Simulation summary

orthorhombic HgPb$_2$SSe$_2$ (Imm2) by LDA (remark: without LO-TO splitting) => highest zone-center phonon 178 cm⁻¹